Calculated properties

Q: What does Boltzmann equation in PET-MAD, on a structure that the potential relaxed and DFT didn't give for kesterite Ag₂ZnGeS₄ (I-4, no. 82) (temperature: 300)?
A: The mean lattice thermal conductivity at 300 K by the Boltzmann equation in a learned potential is 0.69 W/(m K), the lattice thermal conductivity in its best direction at 300 K by the Boltzmann equation in a learned potential is 0.72 W/(m K), the lattice thermal conductivity in its worst direction at 300 K by the Boltzmann equation in a learned potential is 0.64 W/(m K), the ratio of the best direction's lattice thermal conductivity to the worst's at 300 K by the Boltzmann equation in a learned potential is 1.12, the mean lattice thermal conductivity with one isotope of each element at 300 K by the Boltzmann equation in a learned potential is 0.70 W/(m K) and the mean width of the phonons, as a share of their frequency, at 300 K by the Boltzmann equation in a learned potential is 4.95 %.

Q: What does r2SCAN+rVV10 give for Hg1 Li1 O4 V1 (P-42₁m, no. 113)?
A: The formation energy is -1.95 eV per atom.

Q: What does phonons at Γ and the response to a field (r2SCAN+rVV10) give for Mg2ZnS3 (Cmc21) (temperature: 600, bands: hse06, carriers: electrons, doping: 19)?
A: The static permittivity, as AMSET was given it is 6.9 and the polar phonon's effective energy is 49 meV.

Task: estimate the rev-vdW-DF2 result for Au3 Cs1 Se2 (P-3m1, no. 164).
Answer: magnetic moment 0.00 μB per atom

Q: What does r2SCAN+rVV10 give for the (11-20) facet of Mg4 S5 Zn1 (R3m, no. 160)?
A: The surface energy is 0.73 J/m².

Q: What does r2SCAN+rVV10 give for Cu1 Te2 Y1 (P2/m, no. 10)?
A: The magnetic moment is 0.00 μB per atom.

Q: What does hybrid DFT (HSE06) give for Cr1 O5 P1 (P4/n, no. 85)?
A: The theoretical least direct gap is 3.41 eV.

Q: What does DFT (r2SCAN) give for Li2 Ni3 Zn4 (P-3m1, no. 164)?
A: The formation energy is -0.21 eV per atom.

Q: What does AMSET without the carriers' screening of phonons (r2SCAN's bands fitted to HSE06's, with spin-orbit coupling) give for kesterite Cu₂ZnGeS₄ (temperature: 300, bands: hse06, carriers: electrons, doping: 19)?
A: The mobility of electrons at 300 K by AMSET is 526 cm²/(V s), the mobility of electrons at 300 K by AMSET along the second-best axis is 517 cm²/(V s), the share of polar phonons in the pure crystal's scattering of electrons at 300 K is 92 %, the rate at which polar phonons scatter electrons in the pure crystal at 300 K is 12.9 per ps, the mobility with 10¹⁹ electrons per cm³ at 300 K by AMSET is 178 cm²/(V s) and the conductivity with 10¹⁹ electrons per cm³ at 300 K by AMSET is 285 S/cm.

Q: What does hybrid DFT (HSE06) give for cubic GeTe?
A: The theoretical least direct gap is 0.54 eV.

Q: What does revTPSS give for Ag1 Sr1 (Cmcm, no. 63)?
A: The density is 5.23 g/cm³ and the states at Fermi level is 0.61 per eV per atom.
Experiment gives Ag1 Sr1 (orthorhombic, Pnma) a density of 5.13 g/cm³ (X-ray diffraction).

Task: estimate the DFT (r2SCAN) result for the (130) facet of As2 Pt1 Sr2 (Immm, no. 71).
Answer: surface energy 0.69 J/m²